Computed values

We ran PBEsol ΔSCF on r2SCAN+rVV10 geometries on a C atom (in C8H20N2Si; bonded to N and 3 C; C-N 1.47 Å, C-C 1.53 Å) of reacted SiH2(NHtBu)2 (split into C8H20N2Si (on O and Ru) and 2 × H (on Ru)) on (0001) face of ruthenium with 25% of its hcp hollows filled by oxygen in a 2×2 superstructure (adsorbed at a surface density of 0.57 × 10¹⁴ per cm²) (remark: not checked against measurements; other products may be lower) and found that its core-level C 1s binding-energy shift (relative to C bonded to N and 3 C in gaseous SiH2(NHtBu)2, after adding the adsorbate-free surface's work function) is -0.35 eV. When the reaction Mo((CH3)3CN)2(N(CH3)2)2* → Mo(CH3C(CH2)(CH3)N)((CH3)3CN)(N(CH3)2)2* + H* on Mo(321) precovered with 5.4 Si per nm² (cell cross-section 1.67 nm^2) is calculated with harmonic transition-state theory on optB88-vdW//rev-vdW-DF2 (remark: the same calculation in rev-vdW-DF2 missed its lab check on clean surfaces' barriers; may be too fast, as any rise to the separated fragments isn't counted), the log10 of the rate constant of the forward reaction in s⁻¹ at 200 °C is 8.3, the log10 of the rate constant of the forward reaction in s⁻¹ at 300 °C is 9.4, the log10 of the rate constant of the forward reaction in s⁻¹ at 400 °C is 10.2 and the log10 of the fraction of gas-phase collisions with the surface that lead to reaction at 300 °C is 0.0. We ran HSE06 on r2SCAN geometries on sulfur on the nitrogen site at the undissociated basal-plane screw dislocation in gallium nitride (GaN) in No. 186 (Burgers vector 1/3⟨11-20⟩, line along ⟨11-20⟩, core structure: shuffle set, in the middle of a six-membered ring, one defect per 12.7 Å of line) (remark: the same calculation in r2SCAN missed its lab check in Si) and found that its dislocation binding energy of the defect with charge +1, positive if attractive is 0.98 eV. We ran ωB97M-V//ωB97X-D3(BJ) on the gas-phase protolysis Sc(MeCp)3 + CH3OH → Sc(CH3O)(MeCp)2 + MeCpH (MeCpH: 1-methylcyclopentadiene) (remark: this method missed its lab check on activation energies) and found that its enthalpy of activation at 298 K (singlet pathway, from separated reactants) is -31.5 kJ mol⁻¹. When the reaction TiI* → Ti* + I* on Al-terminated Al3Ti(110) precovered with 5.7 Al(CH3) per nm² (cell cross-section 1.4 nm^2) is calculated with r2SCAN+rVV10//rev-vdW-DF2 (remark: this method puts whole depositions too far uphill; the layer rearranges into a lower form than its reference; the layer has a lower arrangement that the search missed; the search may have missed a lower arrangement of the layer), the reaction energy relative to isolated adsorbed species, without coadsorbate interactions is 0.21 eV. When an O atom (of a hydroxyl; neighbours Zn at 2.02 Å (which has 4 O), Zn at 2.04 Å (5 O), In at 2.42 Å (5 O); H at 0.981 Å; 0.98 Å from the defect) at interstitial H (charge -1; as a hydroxyl; nearest metals Zn at 2.3 Å, Zn at 2.6 Å, In at 2.7 Å, In at 2.9 Å and In at 2.9 Å) in amorphous In-Ga-Zn oxide (In:Ga:Zn = 5:1:6) is calculated with HSE06 ΔSCF on r2SCAN geometries (remark: a learned potential made the glass; it may ionize in a larger cell; metals trap two of the electrons, and in HSE06 such forms are almost never as stable as charge +1; includes a lasting rearrangement of the glass; without the cell's charged background, about 0.2 eV higher per unit of positive charge), the XPS chemical shift ΔEb of the O 1s level relative to its mean in the defect-free film is 1.01 eV. We ran HISS on an O vacancy with added H near the interface of monoclinic HfO2(001) on amorphous SiO2 (0.2 Å into the monoclinic HfO2 from interface 1) (remark: one site in one model; shallow levels aren't counted; the passivant doesn't stay bonded at the defect; the defect moves or rebonds away from this site; includes a wider rearrangement of the stack; its depth differs with its charge) and found that its lowest-energy charge state with the Fermi level at the valence-band maximum of monoclinic HfO2 is 3 e and its lowest-formation-energy charge state for EF at the conduction band edge of m-HfO2 is -1 e. When an Ag_i center in α-alumina in No. 167 (lowest-energy structure taken separately for each charge) is calculated with r2SCAN (remark: the same atoms are lower as another defect; the supercell may bias an open shell's anisotropy; not checked against measurements), the slope of defect formation energy vs. (001) biaxial tensile strain, charge state +3, Fermi level at VBM is -135 meV/% and the strain coefficient of the formation energy for uniaxial stress along [100], tension positive, charge state q = +3, EF = VBM is -48 meV/%. When gaseous Fe(CO)3(CNMe) (name: tricarbonyl(methyl isocyanide)iron) is calculated with binary-encounter-Bethe (BEB) theory on G0W0 levels//ωB97X-D3(BJ) (remark: not checked against measurements; a ground state's spin is unsure), the total electron impact ionisation cross-section at 8 eV is 0.207 Å², the total electron impact ionisation cross-section at 10 eV is 0.885 Å², the total electron impact ionisation cross-section at 12 eV is 1.53 Å², the total electron impact ionisation cross-section at 15 eV is 2.66 Å², the total electron impact ionisation cross-section at 20 eV is 6.37 Å² and the total electron impact ionisation cross-section at 30 eV is 12.5 Å². When the clean GaAs(110) surface with an adsorbed Nb_5 cluster is calculated with r2SCAN+rVV10 (remark: this method missed its lab check; reactions weren't searched for, so a lower one may exist), the relative energy of the surface-bond-cleaving geometry versus the lowest-lying intact geometry is -2.00 eV. When an F atom (bonded to Si of the surface) of reacted SiF4 (split into F3Si (on N and Si) and F (on Si)) on bare β-Si3N4(0001) (coverage 0.67 per nm²) is calculated with r2SCAN on r2SCAN+rVV10 geometries (remark: the surface is metastable, as it has a lower form; other products may be lower), the F Bader charge (ground state) is -0.84 e, the final-state partial charge on F from Bader analysis, including the charge of the core hole is -0.02 e and the extra electrons in the adsorbate's Bader volumes with the core hole relative to the ground state (overestimate of charge transfer) is 0.17. When a B_i center in dimolybdenum carbide (Mo2C) in No. 60 (lowest-energy site, B coordinated by 6 Mo and 2 C, referenced to α-rhombohedral B) is calculated with r2SCAN+rVV10 on rescaled r2SCAN geometries (remark: not checked against measurements), the solution energy E_sol excluding zero-point energy is 0.70 eV. We ran B3LYP-D4/C-PCM on the aqueous cleavage of the Ge-H bond of GeH2(GeH3)-H (a cluster model of germanium) by HF with H3O⁺ (3 further explicit waters, etchant at 1 mol/L, its parts already together, direct path with no adduct) (remark: this method missed its lab check; ωB97M-V's barriers for Ge and SiGe are far above those from measured etch rates) and found that its Gibbs free energy at 25 °C of the upper point relative to the lower point (points taken from the ωB97M-V barrier) is 132.1 kJ mol⁻¹. We ran r2SCAN with HSE06 band edges on an Ag_i center in zincblende zinc sulfide (remark: a lower state may be missing; such peaks were too low in GaN) and found that its luminescence band maximum for radiative capture of a hole by the defect with charge -1 is 2.53 eV. We ran HSE06 on a Pt_Ti center in tetragonal barium titanate in No. 99 (remark: the perfect host is probably unstable at 0 K; spin-orbit coupling matters here, and is left out; less sure for a partly filled d or f shell; a charge may not be stable; the host's gap is unsure) and found that its (2+/1+) charge transition level above the VBM is 0.48 eV, its (2+/1+) charge transition level below the CBM is 2.87 eV, its (1+/0) charge transition level above the VBM is 0.65 eV and its (1+/0) charge transition level below the CBM is 2.70 eV. When the reaction H* + H* → H2(g) (recombinative desorption; both atoms leave one Si atom) with both atoms from the first of two neighbouring top atoms that aren't dimerised (SiH-H and SiH-H) on biaxially strained H-covered Si(001)-(2×1), ε = −1.5% (periodic surface cell, 2.29 nm²) is calculated with HSE06-D3(BJ)//r2SCAN+rVV10 (remark: r2SCAN+rVV10 missed its lab check on barriers; a higher saddle may lie on the way; includes a rearrangement after desorption), the overall activation energy, largest rise from any state to a later one, with desorption included is 1.83 eV. We ran r2SCAN+rVV10 on antipolar orthorhombic HfO2 (space group 61, Pbca) with Y occupying 12.5% of cation sites and compensating vacancies on 3.12% of O sites, dopant layers filling adjacent cation planes in turn along the polar phase's b axis (fully relaxed Hf28Y4O62 supercell) and found that its cell volume divided by the number of cation sites is 33.73 Å^3. When a Zn atom (bonded to 4 O; 3.63 Å from the defect) at an O vacancy (charge 0; the missing O was bonded to 1 Ga and 3 Zn; nearest metals Zn at 1.6 Å, Ga at 1.6 Å, Zn at 1.8 Å, Ga at 3.0 Å and Zn at 3.0 Å) in amorphous gallium zinc oxide with an atomic Ga:Zn ratio of 1:1 is calculated with LAK on r2SCAN geometries (remark: such values missed their lab check; a learned potential made the glass), the ⁶⁷Zn NMR quadrupolar coupling parameter C_Q is 15.2 MHz. When Mo((CH3)3CN)2(NH2)* → Mo((CH3)3CN)2* + NH2* on Mo/N-terminated β-Mo2N(001) is calculated with harmonic transition-state theory on optB88-vdW//rev-vdW-DF2 (remark: the same calculation in rev-vdW-DF2 missed its lab check on barriers; the program warned about an electronic state), the log10 of the rate constant of the forward reaction in s⁻¹ at 200 °C is 8.4, the log10 of the rate constant of the forward reaction in s⁻¹ at 300 °C is 9.4, the log10 of the rate constant of the forward reaction in s⁻¹ at 400 °C is 10.0 and the base-10 logarithm of the per-site reverse rate constant in s⁻¹ at 300 °C and unit coverages is 7.2. We ran HSE06 on r2SCAN+rVV10 geometries on the non-polar Pbcn phase of HfO2 with 12.5% of the cations replaced by Pr and 3.12% of the O sites vacant for charge compensation (unstressed, disorder represented by a single Hf28Pr4O62 quasirandom cell) (remark: not checked against measurements; the polar phase is strongly distorted; 4f levels left out) and found that its highest occupied state relative to that of the ferroelectric Pca2_1 phase (anion alignment) is -0.25 eV and its E_CBM − E_CBM(polar Pca21 phase), aligned at the anions is -0.63 eV. We ran B3LYP-D4/C-PCM on the first transition state in the aqueous cleavage of the Si-As bond of SiH2(OH)-AsH2 (a cluster model of arsenic-doped silicon) by F⁻ with NH4⁺ (3 further explicit waters, etchant at 1 mol/L, its parts already together, associative path; at this point: Si-F forms) and found that its silicon–arsenic separation along the bond to the leaving group is 2.384 angstrom, its magnitude of the unstable-mode frequency is 123 cm⁻¹, its forming Si–F bond distance is 2.156 angstrom and its entering group–reaction centre–leaving group angle is 83 deg. We ran r2SCAN+rVV10 on the reaction O-SiH2(NHtBu)* + N2O → O-SiH(NHtBu)(OH)* + N2 (oxidant's insertion; following O-H* + SiH2(NHtBu)2 → O-SiH2(NHtBu)* + tBuNH2; the grafted Si is bonded to one O of the surface) on (101)-oriented alpha-cristobalite SiO2 with a silanol number of 4.9 OH/nm2 (all single silanols) (slab area 1.63 nm² per cell) and found that its top of the slab's occupied states referenced to vacuum before the step is -6.45 eV, its E_LUMO − E_vac of the slab before reaction is -1.18 eV, its outward dipole change Δμ per cell (TS − initial surface) is 0.06 e Å and its Hirshfeld atomic charge q of the Si reaction center at the transition state is 0.43 e. When a short-circuited IrO2(100)/Hf0.5Zr0.5O2(001)/IrO2(100) capacitor with a polar Pca2_1 film and O-terminated electrodes (8 cation planes thick, ordered alloy, rutile IrO2 strained to fit the film, abrupt single-domain model, polarization counted from cubic fluorite, with 1/2 O added and 1/2 H added for each outermost cation at its top interface, at the bottom electrode) is calculated with r2SCAN+rVV10 (remark: this method missed its lab check; sensitive to spin; includes any change in the interface's bonding), the ferroelectric modulation of the electron barrier height (polarisation away from minus towards the electrode) is 1.97 eV and the λ_eff of the electrode/film interface is 0.214 angstrom. We ran RPBE//rev-vdW-DF2 on the reaction Rh(acac)(cod)* → Rh(cyclo[CH2CH2CHCHCH2CHCHCH])(acac)* + H* on Rh(111) precovered with 4.5 C2H5 per nm² (1.57 nm² cell, acac: acetylacetonate, cod: 1,5-cyclooctadiene) (remark: the reactant is unbound in this method, so this means little) and found that its Ea from the adsorbed reactant is 1.44 eV.